Simulation summary

beta-Si3N4 in P63/m, started as P63 by non-SCC DFTB (tight binding) => E − E(P63/m) 0.00 meV per atom
γ-germanium nitride by PBE (remark: doubtful) => E − E(P63/m) 72.90 meV per atom
γ-tin nitride by MACE-MPA-0 (machine-learned potential) => E − E(P63/m) -117.0 meV per atom